DFT results

[DFT (r2SCAN)] Pt3Cu, (110) film, about 10 Å thick ({100} on the underlying cubic axes): work function = 5.52 eV
[HSE12s] MoCu5 (P4/mmm), (110) surface, 3.6 Å film: work function = 4.38 eV
[DFT-LDA] LaAg2Zn2 (I4/mmm), (100) surface, 6.4 Å film: work function = 3.75 eV
[v2-sregTM] AuSn4Sb2 (110) (C2/m), 7.9 Å film: work function = 4.54 eV
[DFT (r2SCAN)] RuCo2Ni (11-20) (P-6m2), 6.4 Å film: work function = 4.39 eV
[DFT (r2SCAN)] Ti3MoRh2 (10-10) (P-3m1), 11.3 Å film: work function = 3.58 eV
[r2SCAN+D3(BJ)+SOC] Zr2Ta2Rh (110) (I4/mmm), 9.4 Å film: work function = 4.21 eV
[WC] ScIrGa2 (001) (P2_1/m), 14.4 Å film: work function = 3.50 eV